Computed values

Crystal	Symmetry	Functional	Result
C40H24N6O8Zn2	No. 2	r2SCAN+rVV10	electrons per atom (filled shells, N 2p) 3.6; band centre from the valence band top (filled shells, N 2p) -3.60 eV; electrons per atom (filled shells, H 1s) 0.7; band centre from the valence band top (filled shells, H 1s) -5.61 eV; electrons per atom (filled shells, Zn 3d) 9.9; band centre from the valence band top (filled shells, Zn 3d) -4.56 eV
UCs2Br5Cl	No. 107	r2SCAN+U	electrons per atom (filled shells, Cs 5p) 6.0; band centre from the valence band top (filled shells, Cs 5p) -7.46 eV; electrons per atom (filled shells, U 6d) 2.3; electrons per atom (filled shells, U 5f) 2.8; band centre from the valence band top (filled shells, U 5f) -0.75 eV; electrons per atom (filled shells, Br 4p) 5.4
MgCuBaF7	No. 14	DFT-r2SCAN	electrons per atom (filled shells, Ba 5p) 6.0; band centre from the valence band top (filled shells, Ba 5p) -8.59 eV; electrons per atom (filled shells, Cu 3d) 8.7; band centre from the valence band top (filled shells, Cu 3d) -3.36 eV; electrons per atom (filled shells, F 2p) 5.7; band centre from the valence band top (filled shells, F 2p) -1.94 eV
AuPdSrGe2	No. 119	DFT-r2SCAN	electrons per atom (filled shells, Pd 4d) 9.4; band centre from the Fermi level (filled shells, Pd 4d) -3.10 eV; electrons per atom (filled shells, Au 5d) 9.6; band centre from the Fermi level (filled shells, Au 5d) -5.18 eV; electrons per atom (filled shells, Ge 4s) 1.6; band centre from the Fermi level (filled shells, Ge 4s) -8.77 eV
AlLa4Ge3	No. 25	DFT-r2SCAN	electrons per atom (filled shells, La 5d) 2.1; band centre from the Fermi level (filled shells, La 5d) -1.66 eV; electrons per atom (filled shells, La 4f) 0.1; band centre from the Fermi level (filled shells, La 4f) -1.45 eV; electrons per atom (filled shells, Al 3p) 2.1; band centre from the Fermi level (filled shells, Al 3p) -1.83 eV
Ga2Sc3Ge3	No. 108	DFT-r2SCAN	electrons per atom (filled shells, Ge 4s) 1.4; band centre from the Fermi level (filled shells, Ge 4s) -8.60 eV; electrons per atom (filled shells, Ge 4p) 2.9; band centre from the Fermi level (filled shells, Ge 4p) -2.97 eV
PdTaGe	No. 62	DFT-r2SCAN	electrons per atom (filled shells, Ge 4p) 3.0; band centre from the Fermi level (filled shells, Ge 4p) -4.26 eV
PbSnAt4	P2/m	r2SCAN+rVV10	electrons per atom (filled shells, Pb 6s) 2.0; band centre from the valence band top (filled shells, Pb 6s) -7.71 eV; electrons per atom (filled shells, Pb 6p) 1.7; band centre from the valence band top (filled shells, Pb 6p) -3.09 eV; electrons per atom (filled shells, Sn 5s) 2.0; band centre from the valence band top (filled shells, Sn 5s) -5.76 eV
Ge2SiAs3	No. 12	r2SCAN+rVV10	electrons per atom (filled shells, Ge 4s) 1.3; band centre from the valence band top (filled shells, Ge 4s) -9.32 eV; electrons per atom (filled shells, Ge 4p) 2.5; electrons per atom (filled shells, Si 3p) 2.5; electrons per atom (filled shells, As 4s) 1.7; band centre from the valence band top (filled shells, As 4s) -10.69 eV
SnCrLiF6	No. 149	r2SCAN+U	electrons per atom (filled shells, F 2p) 5.6; band centre from the valence band top (filled shells, F 2p) -4.42 eV
GaAlF4	C2/m	r2SCAN+rVV10	electrons per atom (filled shells, Ga 4s) 1.7; band centre from the valence band top (filled shells, Ga 4s) -1.59 eV; electrons per atom (filled shells, Ga 4p) 0.5; band centre from the valence band top (filled shells, Ga 4p) -3.56 eV; electrons per atom (filled shells, Al 3p) 0.5; band centre from the valence band top (filled shells, Al 3p) -6.14 eV
Y3VO8H3	No. 11	r2SCAN+U	electrons per atom (filled shells, Y 4d) 1.1; band centre from the valence band top (filled shells, Y 4d) -4.37 eV; electrons per atom (filled shells, V 3d) 3.0; band centre from the valence band top (filled shells, V 3d) -3.75 eV; electrons per atom (filled shells, O 2p) 4.9; band centre from the valence band top (filled shells, O 2p) -3.96 eV
AuPd2Ba2	No. 71	DFT-r2SCAN	electrons per atom (filled shells, Ba 5p) 6.0; band centre from the Fermi level (filled shells, Ba 5p) -14.15 eV; electrons per atom (filled shells, Pd 4d) 9.6; band centre from the Fermi level (filled shells, Pd 4d) -2.66 eV; electrons per atom (filled shells, Au 5d) 9.8; band centre from the Fermi level (filled shells, Au 5d) -4.64 eV
GaZn2Pt2	No. 164	DFT-r2SCAN	electrons per atom (filled shells, Ga 4p) 2.4; band centre from the Fermi level (filled shells, Ga 4p) -4.34 eV
MoHoO4Br	No. 2	DFT-r2SCAN	electrons per atom (filled shells, Br 4p) 5.4; band centre from the valence band top (filled shells, Br 4p) -1.31 eV
ZnSc3N	No. 167	DFT-r2SCAN	electrons per atom (filled shells, Sc 3d) 1.9; band centre from the Fermi level (filled shells, Sc 3d) -1.90 eV; electrons per atom (filled shells, Zn 3d) 9.9; band centre from the Fermi level (filled shells, Zn 3d) -6.88 eV; electrons per atom (filled shells, N 2p) 4.3; band centre from the Fermi level (filled shells, N 2p) -4.30 eV